First-principles data

Q: What does r²SCAN+rVV10 give for TlY3Te2 in Immm?
A: The formation enthalpy is -1.26 eV atom⁻¹.

Task: estimate the r2SCAN result for orthorhombic ScRh₂Si in #63.
Answer: formation enthalpy -1.03 eV atom⁻¹

Task: estimate the r2SCAN result for monoclinic Ga₅As₃Te₃ in #7.
Answer: formation enthalpy -0.41 eV atom⁻¹

Task: estimate the r2SCAN result for trigonal Al₃₅ZrN₃₆ in #156.
Answer: formation enthalpy -1.59 eV atom⁻¹

Task: estimate the r2SCAN result for monoclinic Cu₂GaS₃ in #9.
Answer: formation enthalpy -0.59 eV atom⁻¹

Task: estimate the r2SCAN result for orthorhombic Th₃Ni₄Si₄ in #71.
Answer: formation enthalpy -0.86 eV atom⁻¹

Q: What does r2SCAN give for triclinic Na₂Cr₂O₇ in #2?
A: The formation enthalpy is -1.96 eV atom⁻¹.
In experiments on it, the formation enthalpy is -1978.6 kJ/mol (298 K).

Task: estimate the r²SCAN+U result for rhombohedral Ni₂CoV₃(PO₄)₆ in #146.
Answer: formation enthalpy -2.28 eV atom⁻¹

Q: What does r2SCAN give for LaThPd6 in P4/mmm?
A: The formation enthalpy is -0.91 eV atom⁻¹.

Q: What does r²SCAN+rVV10 give for In2Ti2O7 in Fd-3m?
A: The formation enthalpy is -2.61 eV atom⁻¹.

Task: estimate the r2SCAN result for orthorhombic La₂Pd₅Cu₅ in #65.
Answer: formation enthalpy -0.49 eV atom⁻¹

Q: What does r2SCAN give for CaYAl4 in F-43m?
A: The formation enthalpy is -0.46 eV atom⁻¹.